crystal  case  theory  remark  result
zirconium-doped R3m InGaZnO₄ with a dopant concentration of 1.4×10²¹ cm⁻³ (11.1% of the zinc sites)  periodically doped crystal, Ga and Zn segregated by layer, neutral dopants, cell held at the pristine r2SCAN size and shape, no spin-orbit interaction  r2SCAN  the same calculation in HSE06 missed its lab check  E_F − E_VBM 3.720 eV; absorption-edge blueshift 1.978 eV; m*_e,opt 0.640 m₀; plasma energy E_p without background dielectric screening 2.42 eV
Fd-3m Ge_(1−x)As_x with x = 1.85% (8.1×10²⁰ substitutional As atoms per cm³)  periodic arrangement of neutral dopant atoms, undoped bulk r2SCAN cell dimensions, without spin-orbit coupling, E_CBM evaluated at L  HSE06 on r2SCAN geometries  this method missed its lab check; the Fermi level is uncertain; the sampled k-points may miss some valleys  E_F − E_VBM 1.134 eV; absorption-edge blueshift 0.457 eV